Simulation summary

r2SCAN+rVV10 gives F<sub>i</sub> in alpha-tin monoxide a nearest-neighbour F–Sn distance, charge state +1 of 1.96 angstrom and a nearest-neighbour F–O distance, charge state -1 of 2.45 angstrom.